Calculated properties

Within r²SCAN, zinc-blende InSb is found to have a cohesive energy E_coh of 2.71 eV/atom. Experimentally, InSb (F-43m) has a cohesive energy of 2.8 eV per atom (zincblende).